Computed values

trigonal bismuth sulfochloride (P3m1) / derived from G₀W₀@r2SCAN (with r2SCAN's spin-orbit coupling added) / computed absolute deviation of the G0W0 bandgap with spin-orbit coupling from 2.3 eV: 0.44 eV